[PET-MAD-S 1.6 (machine-learned potential)] W2Ta [I4/mmm]: minimum optical phonon frequency ω_min at the Γ point (imaginary modes negative) = 141.8 1/cm
[PBEsol] KYS2 [R-3m]: Voigt–Reuss–Hill shear modulus = 30.06 GPa, E_Hill = 74.35 GPa, C11 = 96.54 GPa, C12 = 25.90 GPa, C13 = 25.87 GPa
[PET-OMat-S (machine-learned potential)] Mo2TaWN2 [P4mm]: Voigt–Reuss–Hill shear modulus = 145.3 GPa, E_Hill = 376.7 GPa, C11 = 482.7 GPa, C12 = 279.0 GPa, C13 = 189.0 GPa, C33 = 497.6 GPa
[PBEsol] Ba3Al3SiGe2H3 [R3]: formation energy per atom = -0.5 eV atom⁻¹